r²SCAN predicts that CaRhZn(110) surface (Pnma, no. 62) (t_film = 11.1 Å) has a work function Φ of 3.26 eV.

r²SCAN gives Pd2AuAg2In2(110) surface (C2/m, no. 12) (t_film = 11.3 Å) a work function Φ of 4.14 eV.

r²SCAN predicts that MgIrRhAl(110) surface (F-43m, no. 216) (t_film = 10.7 Å) has a work function Φ of 4.50 eV.

SG4 gives a film, in (100) orientation, of Ca2AlF8 (approximately 13 Å thick, indexed in the ordered unit cell, with Ba on the outermost Ca sites) a work function Φ of 6.03 eV.

GGA-PBEsol predicts that a film, in (100) orientation, of YMnSiN (thickness ≈ 7 Å, indices referred to the ordered cell) has a work function Φ of 3.61 eV.

HSE06 gives LaIr2GaGe(100) surface (P4/nmm, no. 129) (t_film = 8.4 Å) a work function Φ of 3.78 eV.

GGA-PBEsol gives the (11-20) surface of Zr2NiAsP (P63/mmc) (7.6 Å film) a work function Φ of 4.06 eV.

r2SCAN+SOC predicts that HfTiNbSn(110) surface (P4mm, no. 99) (t_film = 4.9 Å) has a work function Φ of 4.55 eV.

rev-vdW-DF2 predicts that B2 LuCd(110) surface (t_film = 10.2 Å) has a work function Φ of 3.83 eV.

r²SCAN gives NbGeAs(100) surface (P4/nmm, no. 129) (t_film = 10.7 Å) a work function Φ of 4.45 eV.

v2-sregTM predicts that CrRu2(100) surface (C2/m, no. 12) (t_film = 4.6 Å) has a work function Φ of 4.44 eV.

optB88-vdW predicts that the (110) surface of Fe5Ir (P4/mmm) (7.9 Å film) has a work function Φ of 4.73 eV.